r2SCAN+rVV10 run on F₇Pb₂Tl (space group C2/m) finished: energy of formation = -2.36 eV per atom
r2SCAN run on BaBiF₆Tl (space group Cmcm) finished: energy of formation = -2.96 eV per atom
PBE run on AuGa₂Pd (space group P2₁) finished: energy of formation = -0.38 eV per atom
r2SCAN run on BaRu₄Sc₂Ti₃ (space group P4/nmm), no spin finished: energy of formation = -0.59 eV per atom
r2SCAN run on Pd₂Th (space group Cmcm) finished: energy of formation = -0.90 eV per atom
r2SCAN run on LaPa₈Th (space group P4/nmm) finished: energy of formation = 0.05 eV per atom
PBE run on PtTi (space group Cmcm) finished: energy of formation = -0.91 eV per atom
LDA run on Co₂Ge₂Tb (space group I4/mmm) finished: energy of formation = -0.72 eV per atom